{"formula": "L21 Fe2MnSi", "case": "point defect Co_Fe, 1 in 16", "xc": "MS-PBEl", "remark": "doubtful", "average DOS within approximately ±0.4 eV of the Fermi level [states/eV per atom]": 0.625, "spin polarization around the Fermi energy [%]": 96.28, "M_tot per cell [Bohr magnetons]": 25, "maximum spin magnetic moment on a single atom [Bohr magnetons]": 2.652}